Crystal & System & Method & Remark & Minimum bond distance r_min(Al–N) [Å] & Length of the longest aluminum–nitrogen bond [Å] & Bonded Al–F distance [Å] \\
\hline
AlN(0001) with a 3:4 ratio of adsorbed F to top-layer Al & surface Al atom (bonded to 3 N and F; 1.8 Å below the adsorbate-free surface's top heavy atom; one of 3 alike) beside reacted SiMe3Cl (split into C3H9Si (on F) and Cl (on Al)), at a coverage of 1.00/nm² & r2SCAN+rVV10 & the slab has an unscreened polarization field; other products may be lower & 1.86 & 1.90 & 1.96 \\